{"compound": "AcOBr", "space_group": "P4/nmm", "system": "(100) surface, 4.3 Å film", "method": "r2SCAN", "surface formation energy [J/m2]": 0.5}
{"compound": "In₂S₂Se", "space_group": "C2/c", "system": "(001) surface plane, 14.9 Å thin film", "method": "PET-OMAD-S (machine-learned potential)", "surface formation energy [J/m2]": 0.1}
{"compound": "Mg₄AuZn₃", "space_group": "R3̄m", "system": "(101̄0) surface plane, 6.6 Å thin film", "method": "HSE03", "remark": "doubtful: it includes the strain energy of another functional's geometry", "surface formation energy [J/m2]": 0.9}
{"compound": "Cs₂ThI₆", "space_group": "Fm3̄m", "system": "(111) surface plane, 13.7 Å thin film", "method": "r2SCAN", "surface formation energy [J/m2]": 0.0}
{"compound": "ZnGePAs", "space_group": "Cc", "system": "(010) surface plane, 3.9 Å thin film", "method": "PBEsol", "surface formation energy [J/m2]": 0.6}
{"compound": "barium stannate (BaSnO₃)", "space_group": "R3̄", "system": "(112̄0) surface plane, 8.5 Å thin film", "method": "HSE12", "remark": "doubtful: it includes the strain energy of another functional's geometry", "surface formation energy [J/m2]": 0.7}
{"compound": "CsRbPdSe₂", "space_group": "Imm2", "system": "(010) surface plane, 7.6 Å thin film", "method": "PBEsol", "surface formation energy [J/m2]": 0.4}
{"compound": "CoCuAl", "space_group": "P21/m", "system": "(100) surface, 7.7 Å film", "method": "HSE03", "remark": "doubtful: it includes the strain energy of another functional's geometry", "surface formation energy [J/m2]": 1.8}
{"compound": "YPd₃Au₄", "space_group": "I4/mmm", "system": "(100) surface plane, 10.2 Å thin film", "method": "vdW-DF2", "remark": "doubtful: it includes the strain energy of another functional's geometry", "surface formation energy [J/m2]": 0.9}
{"compound": "CoPt₂Cu₂", "space_group": "R3̄m", "system": "(101̄1) surface plane, 9.2 Å thin film", "method": "EAM (force field)", "surface formation energy [J/m2]": 2.5}
{"compound": "ZrPtSi₂", "space_group": "Cmcm", "system": "(001) surface plane, 3.9 Å thin film", "method": "HSE06", "remark": "doubtful: it includes the strain energy of another functional's geometry", "surface formation energy [J/m2]": 1.7}
{"compound": "Hf₂N₂O", "space_group": "C2/m", "system": "(100) surface plane, 11.1 Å thin film", "method": "r2SCAN", "surface formation energy [J/m2]": 1.8}